DFT results

r2SCAN meta-GGA run on monoclinic zirconium oxide, Be interstitial migration, path: the lowest for long-range travel along one line, charge +2 (remark: not checked against measurements) finished: activation barrier for hopping = 0.57 eV, strain derivative of the migration barrier for biaxial strain in the (001) plane (tensile positive) = 13 meV/%, strain derivative of the migration barrier for uniaxial stress along [100] (tensile strain positive) = -35 meV/%
LAK on r2SCAN geometries run on InGaZnO4 in the amorphous phase, Ga atom (bonded to 4 O; 3.22 Å from the defect) at interstitial H (charge -1; as a hydroxyl; nearest metals Zn at 2.3 Å, Ga at 2.3 Å, In at 2.6 Å, Ga at 2.7 Å and Ga at 3.2 Å) (remark: such values missed their lab check; a learned potential made the glass; it may ionize in a larger cell; metals trap two of the electrons, and in HSE06 such forms are almost never as stable as charge +1; includes a lasting rearrangement of the glass) finished: C_Q (e²qQ/h) of ⁷¹Ga = -17.0 MHz
r2SCAN + T-matrix and Boltzmann transport run on 3C-SiC (F-43m), Ir on Si's site, charge +1, no free-carrier scattering (remark: this method missed its lab check on dopants that give free carriers; the defect's scattering is probably a little low; rough, as it's largely extrapolated to long waves) finished: phonon heat conductivity for 1 × 10²¹ defects per cubic centimeter at room temperature = 47.7 W m⁻¹ K⁻¹
HSE06 on r2SCAN geometries run on amorphous Ga-Zn-O with Ga:Zn = 1:1, O atom (bonded to 2 Ga and 1 Zn; 2.57 Å from the defect) at an O vacancy holding one H (charge -1; as H on metal; the missing O was bonded to 2 Ga and 2 Zn; nearest metals Ga at 1.3 Å, Zn at 1.8 Å, Zn at 2.1 Å, Zn at 3.2 Å and Zn at 3.4 Å) (remark: such values missed their lab check; a learned potential made the glass; metals trap two of the electrons, and in HSE06 such forms are almost never as stable as charge +1) finished: nuclear quadrupole coupling constant C_Q of ¹⁷O = 4.48 MHz